DFT results

With TASK, we obtain for a Si vacancy with added H near the interface of HfO2/SiO2 on Si0.75Ge0.25(001) strained to Si (3.1 Å into the Si0.75Ge0.25 from interface 1, the upper (001) face of Si0.75Ge0.25 against SiO2) (remark: one site in one model; shallow levels aren't counted; a charge that is stable in HSE06 wasn't tried in r2SCAN) a charge state with the lowest formation energy at every Fermi level in the Si0.75Ge0.25 gap of -4 e.

Calculations on a Si dangling bond (backed by three O) with added H near the interface of SiO2 on Si0.75Ge0.25(110) strained to Si (4.3 Å into the amorphous SiO2 from interface 2) with DFT (r2SCAN) (remark: one site in one model; shallow levels aren't counted; a lower structure may be missing) yield a charge state with the lowest formation energy at every Fermi level in the Si0.75Ge0.25 gap of 0.00 e.